Formula	Theory	Remark	Result
*CH3C(C)CH3 → *CH3C(C)CH2 + *H over Ru(10-15)	rev-vdW-DF2	this method missed its lab check	activation barrier from the adsorbed reactant 0.04 eV
surface reaction SiH3OH_ads → SiH3_ads + OH_ads over Mo(321)	r2SCAN+rVV10//rev-vdW-DF2	the same calculation in rev-vdW-DF2 missed its lab check; it probably has a faster way to split	activation barrier from the adsorbed reactant 0.33 eV; energy of the transition state relative to the gas-phase reactant -2.41 eV
the reaction BH* → B* + H* on Ir(211)	r2SCAN+rVV10//rev-vdW-DF2	the same calculation in rev-vdW-DF2 missed its lab check; the saddle is mainly another motion than the bond's breaking	activation barrier from the adsorbed reactant 0.23 eV
breakup of surface-bound SiH2F2 into surface-bound SiH2F and F fragments on (021)-oriented, Si-terminated C49 TiSi2 (crystal axes chosen so that a < c < b)	r2SCAN+rVV10//rev-vdW-DF2	the same calculation in rev-vdW-DF2 missed its lab check	activation barrier from the adsorbed reactant 0.69 eV; energy of the transition state relative to the gas-phase reactant 0.44 eV